Calculated properties

When a (111) film of VRu3 (about 9 Å thick, with Zn for the outermost Ru) is calculated with PBEsol, the average nearest-neighbour interatomic distance is 2.496 angstrom, the thickness t measured between outermost atomic centres is 6.664 angstrom and the nearest-neighbour distance from a substitution site to the rest of the slab is 2.697 angstrom.
When the (10-10) facet of Ta2AlC MAX phase in P63/mmc (10.6 Å film) is calculated with r²SCAN, the average nearest-neighbour interatomic distance is 2.302 angstrom, the separation of the film's two opposite outermost atomic planes is 9.329 angstrom and the minimum distance between any two atoms is 2.132 angstrom.
We ran HSE06 on the (110) surface of α-PbO2-type SnO2 in Pbcn (11.0 Å film) and found that its average nearest-neighbour interatomic distance is 2.008 angstrom, its separation of the film's two opposite outermost atomic planes is 9.706 angstrom and its minimum distance between any two atoms is 1.940 angstrom.
When a sheet of LiScI4 in C2/m (2 layers) is calculated with HSE06+D3, the average nearest-neighbour interatomic distance is 2.878 angstrom, the thickness t measured between outermost atomic centres is 10.46 angstrom and the average layer spacing d_avg is 7.040 angstrom.
When the (110) surface of CoNiCu3Al5 in P4mm (6.2 Å film) is calculated with r²SCAN, the average nearest-neighbour interatomic distance is 2.489 angstrom, the separation of the film's two opposite outermost atomic planes is 4.279 angstrom and the minimum distance between any two atoms is 2.389 angstrom.
We ran HSE06 on the (010) facet of monoclinic InAl2As3 in Cc (6.2 Å film) and found that its average nearest-neighbour interatomic distance is 2.465 angstrom, its separation of the film's two opposite outermost atomic planes is 4.465 angstrom and its minimum distance between any two atoms is 2.413 angstrom.
We ran r²SCAN on the (100) facet of tetragonal ZrPd2Au in I4/mmm (4.0 Å film) and found that its average nearest-neighbour interatomic distance is 2.752 angstrom, its separation of the film's two opposite outermost atomic planes is 2.482 angstrom and its minimum distance between any two atoms is 2.730 angstrom.
We ran PBEsol on a (001) film of Ni3GeSi2 (about 8 Å thick ({101} on the underlying tetragonal axes), with Co for the outermost Ni) and found that its average nearest-neighbour interatomic distance is 2.261 angstrom, its thickness t measured between outermost atomic centres is 6.608 angstrom and its nearest-neighbour distance from a substitution site to the rest of the slab is 2.191 angstrom.
When the (11-20) facet of rhombohedral ScCu4P2 in R-3m (7.8 Å film) is calculated with r²SCAN, the average nearest-neighbour interatomic distance is 2.354 angstrom, the separation of the film's two opposite outermost atomic planes is 6.078 angstrom and the minimum distance between any two atoms is 2.270 angstrom.
We ran HSE06 on the (11-20) facet of trigonal BaPtTeO6 in P312 (5.3 Å film) and found that its average nearest-neighbour interatomic distance is 1.907 angstrom, its separation of the film's two opposite outermost atomic planes is 4.829 angstrom and its minimum distance between any two atoms is 1.782 angstrom.
When the (001) surface of InGa2AlO6 in C2/c (10.4 Å film) is calculated with HSE06, the average nearest-neighbour interatomic distance is 1.838 angstrom, the separation of the film's two opposite outermost atomic planes is 9.699 angstrom and the minimum distance between any two atoms is 1.728 angstrom.
When the (010) facet of orthorhombic Rh2B in Pnma (7.5 Å film) is calculated with r²SCAN, the average nearest-neighbour interatomic distance is 2.066 angstrom, the separation of the film's two opposite outermost atomic planes is 6.151 angstrom and the minimum distance between any two atoms is 1.998 angstrom.
We ran rVV10 on an ultrathin sheet of monoclinic SnGeSb4Te8 in Pm (2 layers) and found that its average nearest-neighbour interatomic distance is 3.028 angstrom, its thickness t measured between outermost atomic centres is 25.61 angstrom and its average layer spacing d_avg is 14.21 angstrom.
When the (101) facet of tetragonal Nb4MoGe3 in I4/mcm (6.8 Å film) is calculated with r²SCAN, the average nearest-neighbour interatomic distance is 2.628 angstrom, the separation of the film's two opposite outermost atomic planes is 5.553 angstrom and the minimum distance between any two atoms is 2.570 angstrom.
When the (100) facet of tetragonal PuPt2Si2 in P4/nmm (6.3 Å film) is calculated with PBEsol (remark: not the ground state), the average nearest-neighbour interatomic distance is 2.534 angstrom, the separation of the film's two opposite outermost atomic planes is 4.429 angstrom and the minimum distance between any two atoms is 2.349 angstrom.
We ran r²SCAN on the (11-20) facet of rhombohedral VTi3C3N in R3m (4.5 Å film) and found that its average nearest-neighbour interatomic distance is 2.036 angstrom, its separation of the film's two opposite outermost atomic planes is 3.116 angstrom and its minimum distance between any two atoms is 1.972 angstrom.
When the (110) facet of cubic V3Mn in Fm-3m (8.2 Å film) is calculated with r²SCAN, the average nearest-neighbour interatomic distance is 2.434 angstrom, the separation of the film's two opposite outermost atomic planes is 6.308 angstrom and the minimum distance between any two atoms is 2.366 angstrom.
When the (110) facet of cubic PtCu2Al in F-43m (6.3 Å film) is calculated with r²SCAN, the average nearest-neighbour interatomic distance is 2.525 angstrom, the separation of the film's two opposite outermost atomic planes is 4.262 angstrom and the minimum distance between any two atoms is 2.488 angstrom.
When the (100) facet of tetragonal NaFeP in P4/nmm (11.3 Å film) is calculated with r²SCAN (remark: doubtful), the average nearest-neighbour interatomic distance is 2.494 angstrom, the separation of the film's two opposite outermost atomic planes is 10.49 angstrom and the minimum distance between any two atoms is 2.241 angstrom.
When the (100) facet of tetragonal CuFeSb in P4/nmm (5.8 Å film) is calculated with r²SCAN, the average nearest-neighbour interatomic distance is 2.576 angstrom, the separation of the film's two opposite outermost atomic planes is 4.207 angstrom and the minimum distance between any two atoms is 2.506 angstrom.
When the (10-10) facet of trigonal Sr2CdO3 in P-3m1 (6.1 Å film) is calculated with HSE06, the average nearest-neighbour interatomic distance is 2.285 angstrom, the separation of the film's two opposite outermost atomic planes is 4.765 angstrom and the minimum distance between any two atoms is 2.133 angstrom.
When the (010) facet of orthorhombic La2IrPd in Amm2 (3.9 Å film) is calculated with r²SCAN, the average nearest-neighbour interatomic distance is 2.771 angstrom, the separation of the film's two opposite outermost atomic planes is 2.894 angstrom and the minimum distance between any two atoms is 2.726 angstrom.
When the (100) surface of Ta6CrRu in I4/mmm (4.5 Å film) is calculated with r²SCAN, the average nearest-neighbour interatomic distance is 2.560 angstrom, the separation of the film's two opposite outermost atomic planes is 2.132 angstrom and the minimum distance between any two atoms is 2.483 angstrom.
When the (100) facet of tetragonal Y4BiTe3 in I4/mmm (12.2 Å film) is calculated with r²SCAN, the average nearest-neighbour interatomic distance is 3.069 angstrom, the separation of the film's two opposite outermost atomic planes is 10.19 angstrom and the minimum distance between any two atoms is 3.015 angstrom.